Q: What does DFT (r2SCAN) give for a neutral Sc vacancy in ScPt3 (space group P63/mmc)?
A: The change in total supercell magnetisation on introducing a vacancy is 0.00 μ_B.

Q: What does DFT (r2SCAN) give for a neutral Al vacancy in BaAl2C2 (space group P-3m1)?
A: The change in total supercell magnetisation on introducing a vacancy is 0.00 μ_B.

Q: What does HSE06+D3 give for neutral Vac_Te in AlYTe₃ (space group Cmc2₁)?
A: The change in total supercell magnetisation on introducing a vacancy is 0.00 μ_B.

Q: What does hybrid DFT (HSE06) give for neutral Vac_O in AlTiGeO₈As (space group P3₁)?
A: The change in total supercell magnetisation on introducing a vacancy is 0.00 μ_B.

Q: What does DFT (r2SCAN) give for neutral Vac_O in WHfGa₂Sr₄O₁₂ (space group P4/m)?
A: The change in total supercell magnetisation on introducing a vacancy is 0.00 μ_B.

Q: What does DFT (r2SCAN) give for a neutral N vacancy in AlSiCN (space group P3m1)?
A: The change in total supercell magnetisation on introducing a vacancy is 0.00 μ_B.

Task: estimate the r²SCAN+U result for neutral Vac_O in TiCuLaSrO₆ (space group Pmma).
Answer: change in total supercell magnetisation on introducing a vacancy 0.00 μ_B

Q: What does DFT (r2SCAN) give for neutral Vac_O in TiGeO₄ (space group P2/c)?
A: The change in total supercell magnetisation on introducing a vacancy is 0.00 μ_B.

Q: What does r²SCAN+U give for a neutral O vacancy in CoGeTeO6 (space group P42nm)?
A: The change in total supercell magnetisation on introducing a vacancy is 0.00 μ_B.

Q: What does DFT (r2SCAN) give for a neutral Se vacancy in PdPtSe2 (space group P42/m)?
A: The change in total supercell magnetisation on introducing a vacancy is 0.00 μ_B.

Task: estimate the r²SCAN+rVV10 result for neutral Vac_In in In₂Se₃ (indium sesquiselenide) (space group Fddd).
Answer: change in total supercell magnetisation on introducing a vacancy 1 μ_B

Task: estimate the DFT (r2SCAN) result for neutral Vac_N in Zr₆Hf₆Mg₂CaLi₁₈N₂₄ (space group C2/m).
Answer: change in total supercell magnetisation on introducing a vacancy 0.00 μ_B

Q: What does DFT (r2SCAN) give for neutral Vac_S in Ga₂Ca₃As₂S₂ (space group R-3m)?
A: The change in total supercell magnetisation on introducing a vacancy is 0.00 μ_B.

Q: What does DFT (r2SCAN) give for neutral Vac_O in GdInO₃ (gadolinium indate) (space group P6₃cm)?
A: The change in total supercell magnetisation on introducing a vacancy is 0.00 μ_B.

Q: What does r²SCAN+rVV10 give for neutral Vac_Se in Ga₂Ca₆As₂Se₅ (space group P6₃/mmc)?
A: The change in total supercell magnetisation on introducing a vacancy is 0.00 μ_B.

Task: estimate the DFT (r2SCAN) result for a neutral Si vacancy in Si2As2H7 (space group P-1).
Answer: change in total supercell magnetisation on introducing a vacancy 0.00 μ_B

Task: estimate the r²SCAN+rVV10 result for neutral Vac_Cd in SnAl₂CdAs₄ (space group I-4).
Answer: change in total supercell magnetisation on introducing a vacancy 0.00 μ_B

Q: What does DFT (r2SCAN) give for neutral Vac_O in Os₄Y₅Ca₇O₂₄ (space group P1)?
A: The change in total supercell magnetisation on introducing a vacancy is 0.11 μ_B.

Task: estimate the DFT (r2SCAN) result for neutral Vac_O in WAs₂O₇ (space group P2₁/c).
Answer: change in total supercell magnetisation on introducing a vacancy 0.00 μ_B

Q: What does DFT (r2SCAN) give for a neutral Fe vacancy in MoSi2-type FeAl2 (space group I4/mmm)?
A: The change in total supercell magnetisation on introducing a vacancy is 1.05 μ_B.

Q: What does DFT (r2SCAN) give for neutral Vac_In in Ti₃Cr₂InN₄ (space group P6₃/mmc)?
A: The change in total supercell magnetisation on introducing a vacancy is 0.00 μ_B.

Q: What does r²SCAN+rVV10 give for neutral Vac_S in SnZrS₃ (space group R-3)?
A: The change in total supercell magnetisation on introducing a vacancy is 0.00 μ_B.

Task: estimate the r²SCAN+rVV10 result for neutral Vac_Se in HfHgSe₂ (space group P-3m1).
Answer: change in total supercell magnetisation on introducing a vacancy 0.00 μ_B

Q: What does r²SCAN+rVV10 give for neutral Vac_Te in Zr₄BiTe₃ (space group Pmmn)?
A: The change in total supercell magnetisation on introducing a vacancy is 0.00 μ_B.